Computed values

Formula  Symmetry  Method  Remark  Net magnetic moment [μB/atom]
SrRh2P2  I4/mmm  DFT-PBE  -  0.00
Ca4CdO5  C2/m, no. 12  DFT-r2SCAN  -  0.00
NaInSi2O6 pyroxene  -  DFT-r2SCAN  -  0.00
Ba3Ir4Ge4  I-43m  r2SCAN+rVV10  -  0.00
Ta3Ge4Si2  C222, no. 21  DFT-r2SCAN  -  0.00
ZrSBr  Pmmn, no. 59  rev-vdW-DF2  -  0.00
Cu3I2Cl  P2_1/c, no. 14  r2SCAN+rVV10  -  0.00
ScNiB4  Cmmm, no. 65  DFT-PBE  -  0.00
(H3O)Cl  R3m  r2SCAN+rVV10  -  0.00
NaLuO2  P-3m1, no. 164  DFT-PBEsol  -  0.00
Sc4Al8H  Amm2, no. 38  DFT-r2SCAN  -  0.00
BiCoO3  Pnma, no. 62  r2SCAN+U  -  0.00
Ba2Pd2Pb  C2/c, no. 15  DFT-r2SCAN  -  0.00
ZnBeSe2  I-42d, no. 122  r2SCAN+rVV10  -  0.00
LaGdBr6  R3, no. 146  r2SCAN+rVV10  the magnetic order is undecided  0.88
ordered Cu3Ga0.5Al0.5  Pmm2, no. 25  DFT-r2SCAN  -  0.00
Ba2AuGe  Imma, no. 74  DFT-PBE  -  0.00
Li3P3O3N4  P-6, no. 174  DFT-r2SCAN  -  0.00
spinel CdAl2S4  Fd-3m  r2SCAN+rVV10  -  0.00
CaAl2ThO6  Pmn2_1, no. 31  DFT-r2SCAN  -  0.00
BeTiN2  P-3m1, no. 164  r2SCAN+rVV10  -  0.00
ScRu3Pd3P4  P-6, no. 174  DFT-r2SCAN  -  0.00
BaYPb  P4/nmm, no. 129  DFT-PBE  -  0.00
HfNb7B8S8  P3m1, no. 156  DFT-r2SCAN  -  0.00